| crystal | symmetry | system | theory | remark | result |
|---|---|---|---|---|---|
| Ir1 Pd4 Pt4 | I4/mmm, tetragonal | - | r²SCAN | - | Drude plasma energy ħΩ_p 5.94 eV; rms Fermi velocity ⟨v_F²⟩^(1/2) 3.82 ×10⁵ m/s; resistivity–mean free path product (ρλ) 6.43 ×10⁻¹⁶ Ω m²; smallest principal plasma frequency 5.83 eV; maximum plasma energy ħω_p 6.16 eV; ρ × λ (best axis) 6.06 ×10⁻¹⁶ Ω m² |
| Co1 F6 Ir1 | R3̄, rhombohedral | - | r2SCAN+U | - | magnetic moment per atom 0.00 μB/atom |
| Pd6 Pt2 Sn1 | C2/m, monoclinic | 119Sn Mössbauer spectrum | r²SCAN | - | Sn isomer shift relative to CaSnO₃ or SnO₂ 1.30 mm/s; nuclear quadrupole splitting of Sn 0.12 mm/s; Vzz(Sn) -1.36 ×10²¹ V/m²; EFG asymmetry (Sn) 0.72 |
| Ga1 Ge1 Mo1 | P3₂12, trigonal | - | r²SCAN | metallic, and in good metals electrons carry most of the heat | B/G 1.45; longitudinal elastic wave velocity (vl) 6.18 km/s; shear wave velocity 3.70 km/s; mean sound speed 4.09 km/s; T_Debye 494 K; minimum lattice contribution to the thermal conductivity 1.2 W m-1 K-1 |
| Br6 Cr1 Rb4 | P4/mnc, tetragonal | - | r2SCAN+U+rVV10 | - | distance to the convex hull 17 meV per atom; calculated density 3.89 g/cm³ |
| Sc2Pt2Ga | C2/c | - | r²SCAN | - | mean net atomic charge of Sc from Bader analysis 1.64 e; mean net atomic charge of Pt from Bader analysis -1.58 e; mean net atomic charge of Ga from Bader analysis -0.13 e |
| As1 Pd5 Y1 | P4/mmm, tetragonal | - | r²SCAN | - | Im ε_inter at ħω = 3 eV 12; Im ε_inter at ħω = 5 eV 9.0 |
| Hf1 Nb1 Ru2 | P4/mmm, tetragonal | - | r²SCAN | - | Im ε_inter at ħω = 0.5 eV 56; Im ε_inter at ħω = 0.75 eV 48; Im ε_inter at ħω = 1 eV 36; Im ε_inter at ħω = 1.25 eV 28; Im ε_inter at ħω = 1.5 eV 21; Im ε_inter at ħω = 2 eV 24 |
| Cu3 F12 Li1 Rb2 | R3̄m, rhombohedral | - | r²SCAN | - | effective mass of electrons 16.00 mₑ |
| Na3 Pr2 Tb1 Te6 | C2/m, monoclinic | - | r2SCAN+rVV10 shifted to the HSE06 gap | - | RI (long-wavelength limit) 2.64; clamped-ion dielectric permittivity ε(∞) 6.98; 589 nm refractive index 3.03; optical anisotropy Δn in the long-wavelength limit 0.173; Δn(589 nm) 0.325; direct absorption edge (α = 1 μm⁻¹) 2.69 eV |
| ordered Hf₀.₅Ti₀.₅As₀.₅P₀.₅ | P3̄m1, trigonal | - | r²SCAN | - | bulk modulus 139 GPa |
| Pd1 Ti2 Zn1 | I4/mmm, tetragonal | - | r²SCAN | - | worst-axis ρ0λ 9.56 ×10⁻¹⁶ Ω m² |
| Ge2 Pd2 Sr1 | I4/mmm, tetragonal | - | r²SCAN | - | formation energy per atom -0.73 eV per atom |
| Cu1 Fe1 Pt2 | P4/mmm, tetragonal | - | r²SCAN | - | reflectivity at 450 nm 64 %; reflectivity at 550 nm 62 %; reflectivity at 633 nm 64 %; reflectivity at 650 nm 63 % |
| Al1 Ca1 Ni1 | Pbcm, orthorhombic | - | r²SCAN | - | Vzz(Ca) -2.92 ×10²¹ V/m²; EFG asymmetry (Ca) 0.20; Ca quadrupolar coupling constant CQ (absolute value) 2.88 MHz; highest-frequency Ca NQR line 0.615 MHz; Vzz(Ni) -2.14 ×10²¹ V/m²; EFG asymmetry (Ni) 0.64 |
| Ag1 Cl8 In2 Tl1 | R3̄, rhombohedral | - | r2SCAN+rVV10 | - | splitting of the top two valence bands 0.00 eV |
| Ge1 La1 Pt3 | P4mm, tetragonal | - | r²SCAN | - | width of the hyperbolic frequency range 0.00 eV; average interband contribution to Im(ε) in the 800–2500 nm range 33 |
| Ag1 Ga1 Sr1 | P6̄m2, hexagonal | - | r²SCAN | - | σ_abs/V for a small spherical nanoparticle in water at λ = 400–700 nm 46 μm²/μm³; σ_abs/V for a small spherical nanoparticle in water at λ = 700–1350 nm 7.3 μm²/μm³ |
| Cu2 Ge1 Ni1 O4 | P2/m, monoclinic | - | r2SCAN+U | - | theoretical energy gap 1.16 eV |
| Pt2 Sc1 Ta1 | Amm2, orthorhombic | - | r²SCAN | - | average volume per atom 17.2 Å3/atom |
| Ac2 La1 Rb3 Te6 | C2/m, monoclinic | - | r2SCAN+rVV10 shifted to the HSE06 gap | - | RI (long-wavelength limit) 2.35; clamped-ion dielectric permittivity ε(∞) 5.51; 589 nm refractive index 2.57; optical anisotropy Δn in the long-wavelength limit 0.123; Δn(589 nm) 0.195; direct absorption edge (α = 1 μm⁻¹) 2.86 eV |
| Ba2 O1 Po1 | P4/nmm, tetragonal | - | r2SCAN+rVV10 | - | distance between the nearest barium and oxygen atoms 2.44 Å; distance between the nearest barium and polonium atoms 3.61 Å |
| I4 K1 Y1 | C2/m, monoclinic | - | r2SCAN+rVV10 | - | mean net atomic charge of K from Bader analysis 0.83 e; mean net atomic charge of Y from Bader analysis 1.99 e; mean net atomic charge of I from Bader analysis -0.70 e |
| Fe1 Mn1 O7 Sr3 | I4mm, tetragonal | - | r2SCAN+U | - | average volume per atom 12.2 Å3/atom |
| Hf5 Sc1 Zr2 | Fmm2, orthorhombic | - | r²SCAN | - | Vzz(Sc) 2.25 ×10²¹ V/m²; EFG asymmetry (Sc) 0.02; Sc quadrupolar coupling constant CQ (absolute value) 11.9 MHz; highest-frequency Sc NQR line 2.56 MHz; Vzz(Zr) 5.51 ×10²¹ V/m²; EFG asymmetry (Zr) 0.02 |
| CoPdCu | P4/nmm | - | r²SCAN | - | bare conduction-electron plasma energy Ep 5.69 eV; plasmonic quality factor −ε1/ε2 at 633 nm 0.77; αs (opaque sample) 30 %; visible transmittance T_vis at a film thickness of 10 nm 26 %; width of the hyperbolic frequency range 0.00 eV; average interband contribution to Im(ε) in the 800–2500 nm range 43 |
| Pd9 Te1 V2 | P4/mmm, tetragonal | - | r²SCAN | - | magnetic moment per atom 0.00 μB/atom |
| Co1 Ni9 Rh2 | P4/mmm, tetragonal | - | r²SCAN | - | number of electrons in occupied 3d states per Co atom 7.7; occupied Co 3d band centre relative to EF -3.06 eV; number of electrons in occupied 3d states per Ni atom 8.8; occupied Ni 3d band centre relative to EF -2.42 eV; number of electrons in occupied 4d states per Rh atom 8.4; occupied Rh 4d band centre relative to EF -3.07 eV |
| Al3 Zr5 | I4/mcm, tetragonal | - | r²SCAN | metallic, and in good metals electrons carry most of the heat | B/G 1.86; longitudinal elastic wave velocity (vl) 5.85 km/s; shear wave velocity 3.27 km/s; mean sound speed 3.64 km/s; T_Debye 395 K; minimum lattice contribution to the thermal conductivity 0.91 W m-1 K-1 |
| Ac6 O12 Re1 | R3̄, rhombohedral | - | r²SCAN | - | magnetic moment per atom 0.05 μB/atom |
| La4RuZn2 | C2/m | - | r²SCAN | - | average Bader volume of La 27.3 Å³; average Bader volume of Ru 29.0 Å³; average Bader volume of Zn 28.7 Å³ |
| BaAu2GeS4 | I222 | - | r2SCAN+rVV10 shifted to the HSE06 gap | - | theoretical absorption threshold measured from the band-gap energy 1.24 eV; direct absorption edge (α = 10 μm⁻¹) 3.21 eV; α_direct at λ = 589 nm 0.30 per μm; ideal solar cell efficiency for a 0.5 μm thick absorber with direct absorption only 9.3 % |